First-principles data

We ran PBEsol on Pt$_{3}$HgIn$_{2}$ (P4/mmm, #123) (remark: doubtful: the cell is unstable against strain in DFT) and found that its single-crystal elastic constant C11 is 136.1 GPa, its single-crystal elastic constant C12 is 191.7 GPa, its single-crystal elastic constant C13 is 166.0 GPa, its single-crystal elastic constant C33 is 180.3 GPa and its single-crystal elastic constant C44 is 44.91 GPa. We ran rVV10 on CBrN (I4mm, #107) and found that its single-crystal elastic constant C11 is 6.06 GPa, its single-crystal elastic constant C12 is 8.13 GPa, its single-crystal elastic constant C13 is 1.33 GPa, its single-crystal elastic constant C33 is 87.32 GPa and its single-crystal elastic constant C44 is -1.67 GPa. We ran SevenNet-l3i5 (machine-learned potential) on ZrPt$_{2}$Si$_{2}$ (I4/mmm, #139) and found that its single-crystal elastic constant C11 is 63.27 GPa, its single-crystal elastic constant C12 is 249.2 GPa, its single-crystal elastic constant C13 is 160.3 GPa, its single-crystal elastic constant C33 is 280.1 GPa and its single-crystal elastic constant C44 is 28.67 GPa. We ran SevenNet-0 (machine-learned potential) on In2Ge2Te7 (Fd-3m) and found that its single-crystal elastic constant C11 is 38.55 GPa, its single-crystal elastic constant C12 is 37.35 GPa and its single-crystal elastic constant C44 is -2.44 GPa. We ran CHGNet 0.3.0 (machine-learned potential) on fcc tantalum (remark: doubtful: the cell is unstable against strain in DFT) and found that its single-crystal elastic constant C11 is 110.5 GPa, its single-crystal elastic constant C12 is 141.7 GPa and its single-crystal elastic constant C44 is 34.03 GPa. We ran r2SCAN on Lu2AsBi (P4/nmm) (remark: doubtful: the cell is unstable against strain in DFT) and found that its single-crystal elastic constant C11 is -128.9 GPa, its single-crystal elastic constant C12 is 239.9 GPa, its single-crystal elastic constant C13 is 32.31 GPa, its single-crystal elastic constant C33 is 65.18 GPa and its single-crystal elastic constant C44 is -1.72 GPa. When TaCo$_{5}$Zn$_{4}$ (P4/mmm, #123) (on the lattice of TaPd5Zn4) is calculated with MACE-MPA-0 (machine-learned potential), the single-crystal elastic constant C11 is 102.4 GPa, the single-crystal elastic constant C12 is 17.09 GPa, the single-crystal elastic constant C13 is 36.00 GPa, the single-crystal elastic constant C33 is 14.31 GPa and the single-crystal elastic constant C44 is 55.63 GPa. When CaRhF$_{6}$ (R$\bar{3}$m, #166) is calculated with SevenNet-0 (machine-learned potential), the single-crystal elastic constant C11 is -199.1 GPa, the single-crystal elastic constant C12 is 323.1 GPa, the single-crystal elastic constant C13 is 48.87 GPa, the single-crystal elastic constant C33 is 105.8 GPa and the single-crystal elastic constant C44 is -81.30 GPa.